r2SCAN+rVV10 gives orthorhombic Sr2InSbSe5 in Cmc2_1, no. 36 a field gradient Vzz (In) of 7.15 ×10²¹ V/m², a field gradient's asymmetry (In) of 0.77, a quadrupole coupling size (In) of 133 MHz, a highest NQR line (In) of 21.2 MHz, a field gradient Vzz (Sb) of -11.4 ×10²¹ V/m² and a field gradient's asymmetry (Sb) of 0.02.